First-principles data

VSiO3, thin film exposing the (001) face, about 10 Å thick (on the ordered crystal's own axes)
functional: r2SCAN
remark: not the ground state
calculated band gap Eg: 0.00 eV